Simulation summary

compound, space group, system, functional, result
Ta5Ge, P2/m, -, r²SCAN, average volume per atom 18 Å³ per atom
copper antimony diselenide, Cmc21, (100) slab, r²SCAN, γ_surf 0.2 J m⁻²